Simulation summary

We ran DFT (r2SCAN) on intermetallic ZrPdGa (Pnma) and found that its electrons per atom (filled shells, Zr 4d) is 2.9, its band centre from the Fermi level (filled shells, Zr 4d) is -2.33 eV, its electrons per atom (filled shells, Pd 4d) is 9.1, its band centre from the Fermi level (filled shells, Pd 4d) is -4.12 eV, its electrons per atom (filled shells, Ga 4s) is 1.1 and its band centre from the Fermi level (filled shells, Ga 4s) is -6.90 eV.
We ran r2SCAN+rVV10 on Tl3LaAc2Te6 (C2/m) and found that its electrons per atom (filled shells, Tl 6s) is 1.9, its band centre from the valence band top (filled shells, Tl 6s) is -4.77 eV, its electrons per atom (filled shells, Tl 6p) is 1.0, its electrons per atom (filled shells, La 5d) is 1.8, its electrons per atom (filled shells, La 4f) is 0.2 and its band centre from the valence band top (filled shells, La 4f) is -1.37 eV.